* PbYb2Cl6 (lead ytterbium chloride) [P2_1/m, No. 11]: r²SCAN net magnetic moment 0.00 μB/atom
* As6Mn7Se2Sr4 [Cm, No. 8]: r²SCAN+rVV10 (remark: the magnetic order is undecided) net magnetic moment 0.00 μB/atom